Computed values

| Formula | Space group | Case | Theory | Remark | Result |
|---|---|---|---|---|---|
| amorphous SiO₂ with 2.1 OSiMe3 and 2.1 OH per nm², with adsorbed CO | - | molecularly adsorbed at 0.69 per nm² | ωB97M-V//r²SCAN+rVV10 | not checked against measurements; one small patch, and a learned potential made the glass; the surface is metastable, as it has a lower form; at best metastable, as a reacted form is lower in r2SCAN+rVV10 | binding energy to the surface (negative if bound) -0.22 eV |
| amorphous phase of InGaZnO₄ (270 K/ps quench) | - | In atom (bonded to 5 O; 3.35 Å from the defect) (the lower in coupling of 2 such) at an O vacancy holding one H (charge +1; as H on metal; the missing O was bonded to 1 In and 3 Zn; nearest metals Zn at 1.9 Å, Zn at 2.3 Å, In at 2.6 Å, Zn at 2.9 Å and Ga at 3.2 Å) | LAK on r²SCAN geometries | such values missed their lab check, which had only other elements; a learned potential made the glass; includes a lasting rearrangement of the glass | indium-115 quadrupolar coupling C_Q -154 MHz |
| reaction of the OH⁻ anion with Ga(OH)₂(H₂O)–PH₂ (model compound for GaP) that cleaves the Ga–P linkage in water | - | 2 further explicit waters, etchant at 1 mol/L, an alternative to the lowest path found, hydrolysis | ωB97M-V/C-PCM//B3LYP-D4 | this method missed its lab check; the metal has fewer neighbors than in many solids, so may react far more easily than its film; the metal may hold too few waters; ωB97M-V's barriers on metals are below measured ones | effective activation Gibbs energy at 25 °C (maximum rise above the lowest preceding minimum, reactants included) 118.4 kJ/mol |
| the first intermediate in the aqueous cleavage of the Si-O bond of Si-OH at a corner of the cube Si8O12, whose other corners bear H (a cluster model of SiO2) by HF with H3O⁺ | - | 3 further explicit waters, etchant at 1 mol/L, its parts already together, associative path; at this point: adduct | B3LYP-D4/C-PCM | - | r(Si–O_leaving) 1.735 Å; Si–F bond distance (new bond) 1.837 Å; angle of the new bond relative to the bond to the leaving group 178 ° |
| Ir single atom on pristine InSe monolayer, free-standing | - | - | RPBE on r²SCAN+rVV10 geometries | not checked against measurements; a trap on the path costs more to leave | activation energy for penetration of the sheet from the site where it lands 0.82 eV |
| otherwise uncovered Si₀.₅Ge₀.₅(001)-2×1, commensurate with the silicon lattice at −2.0% strain | - | reaction PH* → P* + H* (decomposition of an adsorbed fragment; the group's H moves to a surface Si atom that is two bonds from its site) bridging the two atoms of one dimer (Si and Si), surface cell area 2.36 nm² | r²SCAN+rVV10 | one random arrangement of the alloy | change in activation barrier due to zero-point energy -0.09 eV |
| a shorted capacitor of tetragonal (P4mm) KNbO3 (001) between Al(001) electrodes | - | 16 cation planes thick, ending in NbO2 below and KO above, fcc Al strained to fit the film, abrupt single-domain model, at the bottom electrode | RPBE on r²SCAN+rVV10 geometries | the same calculation in r2SCAN+rVV10 missed its lab check; an electrode reconstructed; sensitive to the k-mesh; carriers spilled into the film in r2SCAN+rVV10, so barriers and fields reflect a pinned band edge, not the interface; includes any change in the interface's bonding | change in electron barrier height on polarisation reversal (pointing away from the electrode minus towards it) 0.02 eV |
| bixbyite In₂O₃ | #206 | vacancy on O's site, 1e20 neutral defects per cm³ at 300 K, in the relaxation time approximation | HSE06 (partly with r²SCAN force constants) + T-matrix and Boltzmann transport | the same calculation in r2SCAN missed its lab check; a lower structure may have been missed; this charge state may not be the stable one | phonon frequency at 50% cumulative lattice thermal conductivity 1.2 THz; mean free path below which phonons carry 50% of the heat 180 nm |